compound  symmetry  case  theory  elastic constant C33 [GPa]  elastic constant C44 [GPa]
CdAlS2F  P4/mmm  on the lattice of PbAlS2F  DFT (PBEsol)  167.8  23.19